Simulation summary

crystal & case & theory & remark & vertical emission energy if radiative (electron capture at charge -1) [eV] & vertical photoionization energy (electron release from charge -2) [eV] & vertical emission energy if radiative (hole capture at charge -2) [eV] & vertical photoionization energy (hole release from charge -1) [eV] \\
\hline
cubic diamond (C) & Si$_{C}$-V$_{C}$ complex, spin magnetic moments of 1 and 0 μB in charge states -1 and -2, respectively & HSE06 & such energies were too low in their lab check & 2.94 & 3.10 & 2.19 & 2.35 \\